DFT results

TASK gives a silicon vacancy close to the Si(111)/SiO2 interface (4.9 Å into the Si from interface 1, at a site bonded to 4 Si) (remark: one site in one model; a nearby site is lower; a lower state of another sort isn't counted; the defect moves or rebonds away from this site; the same calculation in HSE06 missed its lab check) an Et − Ev (-1/-2), Si of 1.00 eV.
r2SCAN gives P replacing Si near the interface of Si4O5N2 on Si(001) (1.0 Å from interface 1 on the Si side) (remark: one site in one model; one charge is only metastable; the same calculation in HSE06 missed its lab check) an Et − Ev (+1/0), Si of 0.84 eV, an Et − Ev (+1/-1), Si of 0.84 eV and an Et − Ev (0/-1), Si of 0.83 eV.